Simulation summary

formula  space group  functional  remark  E_f [eV per atom]
MgLa2FeS6  R-3  DFT (r2SCAN)  doubtful: it includes the strain energy of another functional's geometry  -1.6